Simulation summary

Compound	System	Functional	Remark	Free energy difference at 25 °C between the two points that fix the ωB97M-V barrier (upper minus lower) [kJ mol⁻¹]
breaking of the Si-N bond in a cluster model of SiCN, Si(NH2)3-NHCH3, on reaction with F⁻ in the aqueous phase	extra explicit waters: 3, etchant: 1 M, mechanism: associative	B3LYP-D4/C-PCM	this method missed its lab check; ωB97M-V's Si-N barriers are far below those from measured etch rates	80.5
cleavage of the Si–O bond of Si(CH3)(OH)2–OSiH3, a molecular model of a low-κ organosilicate dielectric, by HF together with HCl in water	extra explicit H2O: 3, etchant: 1 mol/L, preassociated, mechanism: associative	B3LYP-D4/C-PCM	this method missed its lab check	66.2
combined attack of H3PO4 and H3O⁺ on a Si(OSiH3)2(OH)-OSiH3 cluster representing SiO2 with Si–O bond rupture in aqueous medium	extra explicit H2O: 3, etchant: 1 mol/L, preassociated, mechanism: associative	B3LYP-D4/C-PCM	this method missed its lab check	66.8
aqueous cleavage of the B-N bond of B(NH2)(OH)-NHB(NH2)2 (a cluster model of boron nitride) by acid hydrolysis with H3O⁺	extra explicit waters: 3, etchant: 1 M, mechanism: associative	B3LYP-D4/C-PCM	this method missed its lab check; probably overstates the barrier, as another protonated group would leave first	43.4